## ZrHfO4 (Pc), aluminum-on-zirconium substitution complexed with a fluorine-on-oxygen substitution (Al_Zr–F_O), polar orthorhombic phase, Hf and Zr in alternate (001) planes, charge +1, spin 1/2, on the O site with 2 Hf and 1 Zr at a mean 2.11 Å, about C1 symmetry, nucleus: Hf with 7 O at 2.02 to 2.30 Å, 2.3 Å from the atom with the most spin
DFT-HSE06 results
remark: a lower, rearranged state exists; the isotropic part lacks core polarization
isotropic ¹⁷⁷Hf hyperfine coupling a: -9.34 MHz
axial ¹⁷⁷Hf hyperfine coupling b (A∥ = a + 2b): -0.23 MHz

## HfO2 (Pca21), Sc on Hf's site next to interstitial H, charge -1, spin 1/2, about C1 symmetry, nucleus: Hf with 7 O at 2.05 to 2.22 Å, 4.68 Å from the atom with the most spin
DD-PBE0 on HSE06 geometries results
remark: hardly checked against measurements for such a metal; this charge is never the stable one; the electron may be partly the host's own; the orbital term is left out, and may be large; the isotropic part lacks core polarization
isotropic ¹⁷⁷Hf hyperfine coupling a: 32.6 MHz
axial ¹⁷⁷Hf hyperfine coupling b (A∥ = a + 2b): 0.90 MHz

## α-Al2O3, calcium-on-aluminum substitution complexed with a hafnium-on-aluminum substitution (Ca_Al–Hf_Al), charge +1, spin 1/2, about C1 symmetry, nucleus: Hf with 6 O at 2.00 to 2.07 Å, part of the defect, 5.35 Å from the atom with the most spin
DD-PBE0 on HSE06 geometries results
remark: the isotropic part lacks core polarization
isotropic ¹⁷⁷Hf hyperfine coupling a: -0.12 MHz
axial ¹⁷⁷Hf hyperfine coupling b (A∥ = a + 2b): 0.03 MHz

## zircon-type HfSiO4, boron-on-silicon substitution complexed with an yttrium-on-hafnium substitution (B_Si–Y_Hf), charge -1, spin 1/2, about Cs symmetry, nucleus: Hf with 8 O at 2.10 to 2.26 Å, 4.19 Å from the atom with the most spin
DD-PBE0 on HSE06 geometries results
remark: the isotropic part lacks core polarization
isotropic ¹⁷⁷Hf hyperfine coupling a: 26.6 MHz
axial ¹⁷⁷Hf hyperfine coupling b (A∥ = a + 2b): 4.66 MHz